According to r2SCAN, Au₄PtNi₃ in R3̄m, no. 166 has a density of states within about 0.4 eV of the Fermi level of 0.764 states/eV per atom, a spin polarisation near the Fermi level of -59.33 %, a highest zone-centre vibration of the computed cell of 214.9 cm⁻¹, a largest spin moment on one atom of 0.836 μB and an energy of mixing from PtAu and NiAu in the R-3m structure of -6.453 meV/atom.